First-principles data

| crystal | symmetry | method | remark | calculated band gap [eV] | experimental value |
|---|---|---|---|---|---|
| orthorhombic InPb | Fddd, No. 70 | HISS | - | 0.00 | InPb (phase not stated): band gap 0 eV (a metal, no gap) |
| tetragonal TiTaO4 | I4_1md, No. 109 | DFT (r2SCAN) | doubtful: the gap is so narrow that the bands may be crossed or inverted | 0.07 | - |